## tetragonal Ta3V2Ru intermetallic (space group P4/mmm)
DFT (r2SCAN) results
wavelength (dip in reflectance): 400 nm
reflectance (dip in reflectance): 51 %

## tetragonal zirconium ruthenium gallium boride Zr2Ru5GaB2 (space group P4/mbm)
DFT (r2SCAN) results
wavelength (dip in reflectance): 530 nm
reflectance (dip in reflectance): 46 %

## hexagonal ZnSn intermetallic (space group P63/mmc)
DFT (r2SCAN) results
wavelength (dip in reflectance): 530 nm
reflectance (dip in reflectance): 72 %

## tetragonal ZrTi2Ta intermetallic (space group P4/mmm)
DFT (r2SCAN) results
wavelength (dip in reflectance): 510 nm
reflectance (dip in reflectance): 45 %

## tetragonal Sc4Ir3Zn intermetallic (space group I4/mmm)
DFT (r2SCAN) results
wavelength (dip in reflectance): 460 nm
reflectance (dip in reflectance): 33 %

## SrWMnP2 (space group I-4m2)
DFT (r2SCAN) results
wavelength (dip in reflectance): 480 nm
reflectance (dip in reflectance): 36 %

## cubic neptunium nitride Np2N3 (space group Ia-3)
DFT (r2SCAN) results
wavelength (dip in reflectance): 520 nm
reflectance (dip in reflectance): 27 %

## rhombohedral platinum copper germanide Pt2CuGe4 (space group R-3m)
DFT (r2SCAN) results
wavelength (dip in reflectance): 510 nm
reflectance (dip in reflectance): 56 %

## tetragonal Ti2NbMn intermetallic (space group P4/mmm)
DFT (r2SCAN) results
wavelength (dip in reflectance): 580 nm
reflectance (dip in reflectance): 56 %

## MnAu (space group P4/mmm)
DFT (r2SCAN) results
wavelength (dip in reflectance): 480 nm
reflectance (dip in reflectance): 42 %

## tetragonal Sc2RuSn intermetallic (space group P4/mmm)
DFT (r2SCAN) results
wavelength (dip in reflectance): 480 nm
reflectance (dip in reflectance): 49 %

## orthorhombic CaAuSn intermetallic (space group Pnma)
DFT (r2SCAN) results
wavelength (dip in reflectance): 620 nm
reflectance (dip in reflectance): 47 %

## La2NiAu (space group Pmc21)
DFT (r2SCAN) results
wavelength (dip in reflectance): 480 nm
reflectance (dip in reflectance): 51 %

## BaAu6Ge3 (space group R3)
DFT (r2SCAN) results
wavelength (dip in reflectance): 700 nm
reflectance (dip in reflectance): 55 %

## monoclinic Y5SbSe5 (space group C2/m)
r2SCAN+rVV10 results
wavelength (dip in reflectance): 730 nm
reflectance (dip in reflectance): 6 %

## tetragonal titanium telluride TiTe (space group I41md)
DFT (r2SCAN) results
wavelength (dip in reflectance): 620 nm
reflectance (dip in reflectance): 39 %

## tetragonal Sc2CoAu intermetallic (space group P4/mmm)
DFT (r2SCAN) results
wavelength (dip in reflectance): 410 nm
reflectance (dip in reflectance): 39 %

## tetragonal calcium lanthanum palladium germanide CaLaPd5Ge2 (space group P4/mmm)
DFT (r2SCAN) results
wavelength (dip in reflectance): 690 nm
reflectance (dip in reflectance): 50 %

## Ni2IrInB (space group P4/mmm)
DFT (r2SCAN) results
wavelength (dip in reflectance): 400 nm
reflectance (dip in reflectance): 31 %

## tetragonal yttrium platinum silicide YPt3Si (space group I4mm)
DFT (r2SCAN) results
wavelength (dip in reflectance): 570 nm
reflectance (dip in reflectance): 51 %

## monoclinic Ca3Au4In2 intermetallic (space group C2/m)
DFT (r2SCAN) results
wavelength (dip in reflectance): 630 nm
reflectance (dip in reflectance): 54 %

## orthorhombic TaRh2 intermetallic (space group Pnma)
DFT (r2SCAN) results
wavelength (dip in reflectance): 520 nm
reflectance (dip in reflectance): 51 %

## hexagonal calcium nickel silicide CaNiSi2 (space group P63/mmc)
DFT (r2SCAN) results
wavelength (dip in reflectance): 460 nm
reflectance (dip in reflectance): 36 %

## monoclinic gold ruthenium telluride AuRuTe4 (space group P2/m)
r2SCAN+rVV10 results
wavelength (dip in reflectance): 460 nm
reflectance (dip in reflectance): 46 %